DFT results

HCdOCl [P63mc], N substituting for O, 1 in 8; PBEsol; total spin moment per cell 1 Bohr magnetons; maximum local spin moment 0.162 Bohr magnetons